compound  symmetry  case  method  remark  work function [eV]
Cr2Hf2C3(001) surface  #12  4.8 Å slab  r2SCAN  doubtful  4.08
AlSn4(001) surface  #68  9.9 Å slab  HSE06  -  4.23
HfTiCoIn(110) surface  #99  4.2 Å slab  PBEsol  -  4.04
RhCo2Ni2Al5(101) surface  #123  8.4 Å slab  PBEsol  -  4.25
Mg3PtAu2(110) surface  #123  9.0 Å slab  r2SCAN  -  4.10
IrNiO4  -  (001) thin film, slab thickness of about 10 Å, indexed in the ordered cell, O atoms nearest the surface replaced with S  r2SCAN  doubtful: the cells may be in different spin or electronic states, so their differences needn't come from the stated change  5.61
ScAu2AgGa2(11-20) surface  #164  6.7 Å slab  SOGGA  -  4.55
BaCo2Si2(100) surface  #139  7.8 Å slab  LDA  -  2.54